Computed values

Calculations on K2Te (space group Fm-3m) ((110)-plane biaxial strain: +1%) with GW (G0W0 from LDA) yield a theoretical direct gap E_g,dir of 3.463 eV. With PBEsol, we obtain for PbTi2SnO6 (space group P4mm) (+1.5% (110) biaxial strain, out-of-plane dimension fixed) an orientationally averaged effective hole mass (harmonic average) of 0.495 m_0, an elastic strain energy of 2.792 meV per atom and a mean biaxial stress (tension positive) of 2.626 GPa. Calculations on ScGa2AlO6 (space group Cm) with PBE (remark: doubtful) yield an orientationally averaged effective hole mass (harmonic average) of 3.203 m_0. Calculations on W3Fe20C6 (space group Fm-3m) with PBE yield a magnetization M of 1.00 μB per atom. Calculations on antiperovskite Cr3PtN (+3.6% (111) biaxial strain, out-of-plane dimension fixed) with PBE yield a magnetization M of 0.52 μB per atom. Calculations on ordered Cs0.5K1.5VF6 (space group P-4m2) with PBE+U yield a lattice constant a of 6.274 Å and a lattice parameter c of 8.288 Å. Calculations on Co3Ag2Cu (space group P3m1) with PBE yield a magnetization M of 0.81 μB per atom. With PET-OMat-S (machine-learned potential), we obtain for Cu4In3Sn (space group Pmm2) (+2% [100] uniaxial strain, lateral dimensions fixed) an elastic strain energy of 1.967 meV per atom and an axial stress under uniaxial loading (tensile positive) of 1.619 GPa. With PBE, we obtain for LaNbO4 (space group P2/c) a crystallographic density D_x of 5.852 g/cc, an average nearest-neighbour interatomic distance of 2.003 Å, a lattice constant a of 5.312 Å, a lattice parameter b of 5.755 Å, a lattice parameter c of 5.520 Å and a conventional-cell β of 95.85 deg. Experiment gives LaNbO4 (monoclinic, C2/c) a density of 5.906 g/cm³ (powder, X-ray density, XRD unit cell). Calculations on an ultrathin sheet of SnMoSe4 with PBEsol yield a DOS near E_F (about ±0.2 eV) of 0.357 states/eV per atom. Calculations on ordered Hf0.5Ti0.5TaN2 (space group P2/m) with SCAN yield a DOS near E_F (about ±0.2 eV) of 0.372 states/eV per atom. Calculations on B4As3Sb (space group Cm) ((001)-plane biaxial strain: -1%) with GFN1-xTB (tight binding) yield a theoretical direct gap E_g,dir of 1.521 eV.